Simulation summary

formula  symmetry  theory  remark  ω_max(Γ) [1/cm]
trigonal BiCl6In  P312, no. 149  HSE06+D3  without LO-TO splitting  267